Relaxed structures from a DFT study of interstitial S at the 1/2⟨110⟩ 60° dislocation in Ir (Fm-3m)

They can include metastable forms and reference structures, such as a clean host or a free molecule. Learned potentials proposed many of the starting structures, and made any amorphous part.

The defect in the dipole's cell (Ir630S), relaxed in PBEsol with the first 426 atoms held:
631
Lattice="41.2196 0 -0.6772 1.2199 26.5685 0.7014 0 0 8.1259" pbc="T T T"
Ir 24.336 1.26 -0.314
Ir 26.027 3.374 -0.24
Ir 32.51 5.323 -0.163
Ir 27.737 5.492 -0.171
Ir 22.82 5.698 -0.175
Ir 40.429 3.069 -0.131
Ir 37.247 5.254 -0.142
Ir 34.148 7.5 -0.118
Ir 38.822 7.468 -0.115
Ir 29.502 7.641 -0.119
Ir 24.94 7.872 -0.109
Ir 20.484 8.04 -0.073
Ir 35.735 9.694 -0.085
Ir 40.367 9.702 -0.11
Ir 31.114 9.81 -0.072
Ir 26.536 10.019 -0.053
Ir 16.011 7.983 0.024
Ir 21.998 10.23 -0.01
Ir 28.119 12.183 -0.007
Ir 23.564 12.403 0.025
Ir 17.475 10.246 0.074
Ir 19.005 12.484 0.07
Ir 25.146 14.57 0.064
Ir 15.953 14.682 0.139
Ir 20.551 14.695 0.09
Ir 22.118 16.889 0.12
Ir 12.946 10.178 0.213
Ir 14.444 12.432 0.158
Ir 11.351 14.57 0.23
Ir 23.715 19.074 0.159
Ir 11.497 7.925 0.259
Ir 9.859 12.287 0.304
Ir 23.893 25.694 0.313
Ir 8.376 9.992 0.387
Ir 5.27 12.09 0.448
Ir 6.76 14.384 0.36
Ir 3.665 16.476 0.445
Ir 2.274 7.549 0.544
Ir 6.922 7.704 0.468
Ir 3.773 9.811 0.503
Ir 2.172 14.21 0.516
Ir 2.463 0.949 0.604
Ir 3.997 3.19 0.607
Ir 0.762 5.301 0.563
Ir 5.506 5.436 0.586
Ir 0.671 11.952 0.553
Ir 7.292 1.122 0.678
Ir 8.803 3.365 0.669
Ir 10.305 5.602 0.677
Ir 12.145 1.304 0.775
Ir 17.028 1.386 0.948
Ir 13.699 3.519 0.879
Ir 21.9 1.357 1.022
Ir 18.641 3.585 1.041
Ir 23.597 3.489 1.104
Ir 15.245 5.711 1.092
Ir 34.88 5.274 1.2
Ir 39.614 5.263 1.228
Ir 30.131 5.398 1.186
Ir 25.317 5.599 1.183
Ir 20.22 5.746 1.175
Ir 36.484 7.469 1.239
Ir 41.159 7.496 1.235
Ir 31.819 7.558 1.235
Ir 27.206 7.746 1.238
Ir 18.258 8.008 1.315
Ir 22.705 7.995 1.259
Ir 33.421 9.737 1.276
Ir 38.051 9.682 1.26
Ir 28.818 9.905 1.289
Ir 24.265 10.141 1.319
Ir 19.733 10.259 1.379
Ir 25.842 12.299 1.363
Ir 21.284 12.469 1.398
Ir 22.851 14.649 1.43
Ir 5.482 23.209 1.39
Ir 6.988 25.452 1.382
Ir 13.752 7.978 1.495
Ir 15.216 10.219 1.49
Ir 16.726 12.467 1.462
Ir 13.652 14.636 1.533
Ir 18.251 14.704 1.465
Ir 15.171 16.891 1.512
Ir 19.802 16.921 1.481
Ir 12.038 19.034 1.535
Ir 16.707 19.131 1.51
Ir 21.382 19.122 1.511
Ir 8.789 21.141 1.481
Ir 13.537 21.285 1.504
Ir 18.272 21.353 1.531
Ir 10.291 23.387 1.456
Ir 15.081 23.522 1.514
Ir 11.82 25.629 1.454
Ir 12.154 12.372 1.579
Ir 9.054 14.484 1.645
Ir 10.546 16.768 1.584
Ir 7.398 18.868 1.626
Ir 23.007 21.306 1.554
Ir 19.867 23.557 1.579
Ir 16.652 25.742 1.564
Ir 21.483 25.749 1.647
Ir 9.222 7.81 1.74
Ir 10.664 10.097 1.656
Ir 7.565 12.187 1.735
Ir 5.95 16.577 1.71
Ir 6.079 9.893 1.807
Ir 4.466 14.286 1.794
Ir 1.602 3.119 1.934
Ir 3.131 5.362 1.928
Ir 4.603 7.618 1.871
Ir 1.461 9.747 1.895
Ir 2.972 12.011 1.86
Ir 4.875 1.031 1.997
Ir 6.399 3.274 1.99
Ir 7.892 5.521 1.958
Ir 9.719 1.218 2.072
Ir 11.224 3.461 2.081
Ir 14.583 1.353 2.225
Ir 19.468 1.397 2.347
Ir 16.165 3.555 2.34
Ir 12.782 5.647 2.277
Ir 24.336 1.26 2.395
Ir 21.138 3.581 2.435
Ir 26.027 3.374 2.469
Ir 32.51 5.323 2.546
Ir 27.737 5.492 2.538
Ir 17.706 5.741 2.507
Ir 22.82 5.698 2.534
Ir 40.429 3.069 2.577
Ir 37.247 5.254 2.567
Ir 34.148 7.5 2.59
Ir 38.822 7.468 2.594
Ir 29.502 7.641 2.589
Ir 24.94 7.872 2.6
Ir 20.484 8.04 2.636
Ir 35.735 9.694 2.624
Ir 40.367 9.702 2.598
Ir 31.114 9.81 2.636
Ir 16.011 7.983 2.732
Ir 26.536 10.019 2.656
Ir 21.998 10.23 2.698
Ir 28.119 12.183 2.702
Ir 23.564 12.403 2.733
Ir 4.559 25.355 2.693
Ir 17.475 10.246 2.783
Ir 19.005 12.484 2.778
Ir 25.146 14.57 2.772
Ir 15.953 14.682 2.848
Ir 20.551 14.695 2.799
Ir 17.486 16.921 2.847
Ir 22.118 16.889 2.828
Ir 6.395 21.055 2.807
Ir 11.166 21.22 2.848
Ir 7.888 23.301 2.78
Ir 12.688 23.464 2.837
Ir 9.407 25.544 2.772
Ir 12.946 10.178 2.922
Ir 14.444 12.432 2.867
Ir 11.351 14.57 2.938
Ir 12.857 16.839 2.896
Ir 9.711 18.96 2.923
Ir 14.371 19.093 2.871
Ir 19.045 19.142 2.863
Ir 23.715 19.074 2.867
Ir 15.905 21.333 2.87
Ir 20.639 21.343 2.898
Ir 17.475 23.554 2.904
Ir 14.233 25.7 2.857
Ir 11.497 7.925 2.968
Ir 9.859 12.287 3.013
Ir 8.244 16.68 2.993
Ir 22.258 23.529 2.953
Ir 23.893 25.694 3.022
Ir 19.07 25.762 2.969
Ir 8.376 9.992 3.096
Ir 6.76 14.384 3.069
Ir 5.106 18.754 3.079
Ir 6.922 7.704 3.177
Ir 3.773 9.811 3.212
Ir 5.27 12.09 3.156
Ir 2.172 14.21 3.225
Ir 3.665 16.476 3.154
Ir 2.463 0.949 3.312
Ir 3.997 3.19 3.316
Ir 0.762 5.301 3.272
Ir 5.506 5.436 3.295
Ir 2.274 7.549 3.253
Ir 0.671 11.952 3.262
Ir 7.292 1.122 3.386
Ir 8.803 3.365 3.377
Ir 10.305 5.602 3.386
Ir 12.145 1.304 3.484
Ir 13.699 3.519 3.587
Ir 17.028 1.386 3.657
Ir 21.9 1.357 3.731
Ir 18.641 3.585 3.749
Ir 23.597 3.489 3.813
Ir 15.245 5.711 3.801
Ir 34.88 5.274 3.908
Ir 39.614 5.263 3.937
Ir 30.131 5.398 3.894
Ir 25.317 5.599 3.892
Ir 20.22 5.746 3.883
Ir 36.484 7.469 3.947
Ir 41.159 7.496 3.944
Ir 31.819 7.558 3.943
Ir 27.206 7.746 3.947
Ir 18.258 8.008 4.023
Ir 22.705 7.995 3.968
Ir 33.421 9.737 3.985
Ir 38.051 9.682 3.968
Ir 28.818 9.905 3.998
Ir 24.265 10.141 4.028
Ir 19.733 10.259 4.088
Ir 25.842 12.299 4.071
Ir 21.284 12.469 4.106
Ir 22.851 14.649 4.139
Ir 5.482 23.209 4.098
Ir 6.988 25.452 4.091
Ir 13.752 7.978 4.203
Ir 15.216 10.219 4.199
Ir 16.726 12.467 4.17
Ir 13.652 14.636 4.241
Ir 18.251 14.704 4.174
Ir 15.171 16.891 4.221
Ir 19.802 16.921 4.19
Ir 12.038 19.034 4.244
Ir 16.707 19.132 4.218
Ir 21.382 19.122 4.219
Ir 8.789 21.141 4.19
Ir 13.537 21.285 4.213
Ir 18.272 21.353 4.239
Ir 10.291 23.387 4.164
Ir 15.081 23.522 4.222
Ir 11.82 25.629 4.163
Ir 12.154 12.372 4.288
Ir 10.546 16.768 4.292
Ir 7.398 18.868 4.335
Ir 23.007 21.306 4.263
Ir 19.867 23.557 4.287
Ir 16.652 25.742 4.273
Ir 9.222 7.81 4.449
Ir 10.664 10.097 4.365
Ir 7.565 12.187 4.444
Ir 9.054 14.484 4.353
Ir 5.95 16.577 4.419
Ir 21.483 25.749 4.355
Ir 6.079 9.893 4.516
Ir 4.466 14.286 4.503
Ir 1.602 3.119 4.642
Ir 3.131 5.362 4.637
Ir 4.603 7.618 4.579
Ir 1.461 9.747 4.604
Ir 2.972 12.011 4.569
Ir 4.875 1.031 4.705
Ir 6.399 3.274 4.699
Ir 7.892 5.521 4.667
Ir 9.719 1.218 4.78
Ir 11.224 3.461 4.79
Ir 14.583 1.353 4.933
Ir 16.165 3.555 5.048
Ir 12.782 5.647 4.985
Ir 24.336 1.26 5.103
Ir 19.468 1.397 5.056
Ir 21.138 3.581 5.144
Ir 26.027 3.374 5.178
Ir 27.737 5.492 5.246
Ir 17.706 5.741 5.216
Ir 22.82 5.698 5.243
Ir 40.429 3.069 5.286
Ir 32.51 5.323 5.254
Ir 37.247 5.254 5.275
Ir 34.148 7.5 5.299
Ir 38.822 7.468 5.302
Ir 29.502 7.641 5.298
Ir 24.94 7.872 5.308
Ir 20.484 8.04 5.344
Ir 35.735 9.694 5.333
Ir 40.367 9.702 5.307
Ir 31.114 9.81 5.345
Ir 16.011 7.983 5.441
Ir 26.536 10.019 5.365
Ir 21.998 10.23 5.407
Ir 28.119 12.183 5.411
Ir 23.564 12.403 5.442
Ir 4.559 25.355 5.402
Ir 17.475 10.246 5.492
Ir 19.005 12.484 5.487
Ir 25.146 14.57 5.481
Ir 20.551 14.695 5.508
Ir 22.118 16.889 5.537
Ir 6.395 21.055 5.516
Ir 7.888 23.301 5.489
Ir 12.688 23.464 5.546
Ir 9.407 25.544 5.481
Ir 12.946 10.178 5.63
Ir 14.444 12.432 5.576
Ir 11.351 14.57 5.647
Ir 15.953 14.682 5.556
Ir 12.857 16.839 5.605
Ir 17.486 16.921 5.556
Ir 9.711 18.96 5.631
Ir 14.371 19.093 5.58
Ir 19.045 19.142 5.572
Ir 23.715 19.074 5.576
Ir 11.166 21.22 5.557
Ir 15.905 21.333 5.579
Ir 20.639 21.343 5.607
Ir 17.475 23.554 5.613
Ir 14.233 25.7 5.565
Ir 11.497 7.925 5.676
Ir 9.859 12.287 5.722
Ir 8.244 16.68 5.702
Ir 22.258 23.529 5.662
Ir 23.893 25.694 5.73
Ir 19.07 25.762 5.678
Ir 8.376 9.992 5.804
Ir 6.76 14.384 5.778
Ir 5.106 18.754 5.788
Ir 6.922 7.704 5.885
Ir 3.773 9.811 5.921
Ir 5.27 12.09 5.865
Ir 2.172 14.21 5.933
Ir 3.665 16.476 5.862
Ir 2.463 0.949 6.021
Ir 3.997 3.19 6.024
Ir 0.762 5.301 5.981
Ir 5.506 5.436 6.003
Ir 2.274 7.549 5.961
Ir 0.671 11.952 5.971
Ir 7.292 1.122 6.095
Ir 8.803 3.365 6.086
Ir 10.305 5.602 6.094
Ir 12.145 1.304 6.192
Ir 13.699 3.519 6.296
Ir 17.028 1.386 6.366
Ir 21.9 1.357 6.439
Ir 23.597 3.489 6.521
Ir 18.641 3.585 6.458
Ir 15.245 5.711 6.509
Ir 34.88 5.274 6.617
Ir 39.614 5.263 6.645
Ir 30.131 5.398 6.603
Ir 25.317 5.599 6.6
Ir 20.22 5.746 6.592
Ir 36.484 7.469 6.656
Ir 41.159 7.496 6.652
Ir 31.819 7.558 6.652
Ir 27.206 7.746 6.655
Ir 18.258 8.008 6.732
Ir 22.705 7.995 6.677
Ir 33.421 9.737 6.694
Ir 38.051 9.682 6.677
Ir 28.818 9.905 6.707
Ir 24.265 10.141 6.737
Ir 19.733 10.259 6.796
Ir 25.842 12.299 6.78
Ir 21.284 12.469 6.815
Ir 22.851 14.649 6.848
Ir 5.482 23.209 6.807
Ir 6.988 25.452 6.799
Ir 13.752 7.978 6.912
Ir 15.216 10.219 6.908
Ir 16.726 12.467 6.879
Ir 18.251 14.704 6.882
Ir 15.171 16.891 6.929
Ir 19.802 16.921 6.899
Ir 16.707 19.132 6.927
Ir 21.382 19.122 6.928
Ir 8.789 21.141 6.899
Ir 13.537 21.285 6.922
Ir 18.272 21.353 6.948
Ir 10.291 23.387 6.873
Ir 15.081 23.522 6.931
Ir 11.82 25.629 6.871
Ir 12.154 12.372 6.997
Ir 13.652 14.636 6.95
Ir 10.546 16.768 7.001
Ir 7.398 18.868 7.043
Ir 12.038 19.034 6.952
Ir 23.007 21.306 6.971
Ir 19.867 23.557 6.996
Ir 16.652 25.742 6.982
Ir 10.664 10.097 7.074
Ir 9.054 14.484 7.062
Ir 5.95 16.577 7.128
Ir 21.483 25.749 7.064
Ir 9.222 7.81 7.158
Ir 6.079 9.893 7.224
Ir 7.565 12.187 7.153
Ir 4.466 14.286 7.211
Ir 3.131 5.362 7.346
Ir 4.603 7.618 7.288
Ir 1.461 9.747 7.313
Ir 2.972 12.011 7.277
Ir 4.875 1.031 7.414
Ir 1.602 3.119 7.351
Ir 6.399 3.274 7.407
Ir 7.892 5.521 7.376
Ir 9.719 1.218 7.489
Ir 11.224 3.461 7.498
Ir 14.583 1.353 7.642
Ir 12.782 5.647 7.694
Ir 19.468 1.397 7.765
Ir 16.165 3.555 7.757
Ir 21.138 3.581 7.852
Ir 17.706 5.741 7.925
Ir 4.559 25.355 8.11
Ir 6.395 21.055 8.225
Ir 7.888 23.301 8.198
Ir 9.407 25.544 8.19
Ir 12.857 16.839 8.313
Ir 17.486 16.921 8.265
Ir 9.711 18.96 8.34
Ir 14.371 19.093 8.289
Ir 19.045 19.142 8.28
Ir 11.166 21.22 8.266
Ir 15.905 21.333 8.287
Ir 20.639 21.343 8.316
Ir 12.688 23.464 8.254
Ir 17.475 23.554 8.321
Ir 14.233 25.7 8.274
Ir 8.244 16.68 8.411
Ir 22.258 23.529 8.371
Ir 19.07 25.762 8.387
Ir 5.106 18.754 8.497
Ir 29.184 1.047 -0.286
Ir 34.025 0.833 -0.222
Ir 38.877 0.869 -0.152
Ir 35.645 3.046 -0.171
Ir 30.859 3.167 -0.214
Ir 37.29 11.898 -0.071
Ir 38.82 14.126 -0.067
Ir 40.337 16.358 -0.094
Ir 41.811 18.599 -0.097
Ir 32.69 11.982 -0.037
Ir 34.262 14.155 -0.011
Ir 29.702 14.35 0.029
Ir 35.819 16.329 0.002
Ir 37.327 18.605 0.044
Ir 31.266 16.491 0.064
Ir 26.716 16.733 0.103
Ir 32.836 18.618 0.099
Ir 28.314 18.894 0.145
Ir 29.996 21.042 0.201
Ir 25.34 21.241 0.205
Ir 31.819 23.152 0.287
Ir 27.021 23.387 0.269
Ir 28.713 25.508 0.341
Ir 40.421 20.889 0.373
Ir 33.56 25.252 0.401
Ir 37.047 23.081 0.516
Ir 38.562 25.241 0.486
Ir 41.875 23.096 0.559
Ir 31.601 0.938 1.093
Ir 26.761 1.157 1.055
Ir 28.448 3.269 1.125
Ir 36.455 0.84 1.163
Ir 33.259 3.077 1.164
Ir 38.041 3.053 1.205
Ir 41.104 14.15 1.243
Ir 34.989 11.924 1.302
Ir 39.59 11.91 1.26
Ir 30.399 12.072 1.332
Ir 36.545 14.112 1.32
Ir 38.069 16.353 1.312
Ir 2.162 25.299 1.295
Ir 31.982 14.239 1.366
Ir 27.423 14.455 1.401
Ir 33.546 16.396 1.392
Ir 28.996 16.621 1.441
Ir 35.082 18.582 1.385
Ir 39.557 18.597 1.356
Ir 4 20.983 1.364
Ir 24.421 16.823 1.466
Ir 30.585 18.769 1.49
Ir 26.023 18.994 1.51
Ir 32.256 20.839 1.549
S 34.448 20.89 1.481
Ir 37.956 20.863 1.622
Ir 27.671 21.152 1.563
Ir 29.409 23.283 1.632
Ir 24.635 23.473 1.613
Ir 34.451 23.16 1.727
Ir 31.131 25.388 1.711
Ir 26.3 25.611 1.683
Ir 2.839 18.652 1.832
Ir 39.439 23.054 1.836
Ir 36.128 25.203 1.836
Ir 0.065 0.903 1.923
Ir 1.386 16.399 1.87
Ir 40.967 25.261 1.91
Ir 29.183 1.047 2.424
Ir 34.038 0.835 2.49
Ir 35.646 3.047 2.538
Ir 30.86 3.164 2.494
Ir 1.567 20.931 2.536
Ir 38.881 0.874 2.561
Ir 37.291 11.896 2.637
Ir 38.819 14.129 2.641
Ir 40.335 16.359 2.608
Ir 41.814 18.589 2.604
Ir 32.691 11.983 2.672
Ir 34.261 14.157 2.7
Ir 29.703 14.35 2.74
Ir 35.808 16.363 2.706
Ir 3.069 23.129 2.69
Ir 31.269 16.491 2.775
Ir 26.717 16.734 2.811
Ir 32.844 18.613 2.822
Ir 37.301 18.622 2.78
Ir 28.318 18.897 2.858
Ir 30.001 21.049 2.922
Ir 25.339 21.242 2.916
Ir 31.85 23.161 2.988
Ir 27.016 23.386 2.979
Ir 40.398 20.873 3.07
Ir 33.565 25.286 3.102
Ir 28.711 25.507 3.05
Ir 37.128 23.05 3.216
Ir 38.561 25.249 3.22
Ir 35.697 20.949 3.258
Ir 41.867 23.088 3.265
Ir 31.614 0.933 3.807
Ir 26.761 1.157 3.764
Ir 28.448 3.267 3.834
Ir 36.437 0.824 3.875
Ir 38.033 3.046 3.916
Ir 33.255 3.087 3.872
Ir 41.104 14.149 3.949
Ir 34.991 11.92 4.009
Ir 39.589 11.911 3.967
Ir 30.399 12.07 4.04
Ir 36.54 14.128 4.023
Ir 38.072 16.348 4.015
Ir 2.159 25.297 4.007
Ir 31.978 14.236 4.077
Ir 27.424 14.46 4.109
Ir 33.544 16.394 4.105
Ir 35.082 18.556 4.15
Ir 39.565 18.577 4.052
Ir 4.015 20.982 4.071
Ir 29.001 16.627 4.151
Ir 24.421 16.824 4.175
Ir 30.603 18.788 4.199
Ir 26.02 18.996 4.217
Ir 32.321 20.919 4.258
Ir 27.682 21.154 4.278
Ir 29.424 23.287 4.337
Ir 24.635 23.474 4.323
Ir 38.08 20.833 4.383
Ir 34.274 23.049 4.402
Ir 31.138 25.393 4.416
Ir 26.299 25.611 4.393
Ir 2.842 18.651 4.538
Ir 36.051 25.149 4.538
Ir 0.066 0.903 4.633
Ir 1.387 16.397 4.577
Ir 39.467 23.057 4.571
Ir 40.966 25.26 4.623
Ir 29.186 1.046 5.132
Ir 34.029 0.844 5.195
Ir 35.643 3.044 5.246
Ir 30.857 3.17 5.202
Ir 1.605 20.934 5.239
Ir 38.844 0.843 5.264
Ir 37.289 11.9 5.345
Ir 38.822 14.124 5.347
Ir 40.336 16.356 5.317
Ir 41.819 18.59 5.308
Ir 32.691 11.982 5.38
Ir 34.261 14.146 5.407
Ir 29.699 14.344 5.447
Ir 35.818 16.335 5.413
Ir 3.092 23.134 5.398
Ir 31.274 16.511 5.483
Ir 26.718 16.735 5.519
Ir 37.328 18.577 5.468
Ir 32.869 18.689 5.534
Ir 28.313 18.892 5.563
Ir 34.606 20.762 5.597
Ir 30.009 21.047 5.623
Ir 25.341 21.243 5.623
Ir 31.853 23.172 5.7
Ir 27.032 23.391 5.687
Ir 40.469 20.874 5.78
Ir 33.593 25.267 5.816
Ir 28.721 25.509 5.759
Ir 36.68 22.779 5.912
Ir 38.475 25.163 5.921
Ir 41.891 23.096 5.974
Ir 31.613 0.934 6.515
Ir 26.761 1.158 6.473
Ir 28.448 3.268 6.543
Ir 36.425 0.819 6.578
Ir 38.03 3.042 6.621
Ir 33.258 3.083 6.581
Ir 34.991 11.919 6.719
Ir 39.589 11.912 6.677
Ir 30.399 12.069 6.749
Ir 36.542 14.12 6.734
Ir 41.104 14.152 6.661
Ir 38.076 16.341 6.732
Ir 2.167 25.3 6.714
Ir 31.978 14.237 6.78
Ir 27.423 14.46 6.819
Ir 33.542 16.39 6.812
Ir 35.101 18.515 6.822
Ir 39.583 18.562 6.751
Ir 3.991 20.983 6.777
Ir 28.998 16.624 6.857
Ir 24.421 16.824 6.883
Ir 30.595 18.785 6.906
Ir 26.02 18.996 6.927
Ir 38.19 20.803 7.021
Ir 32.33 20.911 6.979
Ir 27.684 21.152 6.974
Ir 29.426 23.287 7.048
Ir 24.638 23.474 7.029
Ir 34.21 22.991 7.11
Ir 31.144 25.395 7.128
Ir 26.299 25.612 7.1
Ir 2.841 18.65 7.25
Ir 36.016 25.147 7.236
Ir 0.071 0.906 7.339
Ir 1.386 16.399 7.288
Ir 39.479 23.065 7.262
Ir 40.975 25.267 7.324
Ir 35.788 20.892 7.863
Ir 1.592 20.941 7.964
Ir 3.094 23.134 8.109
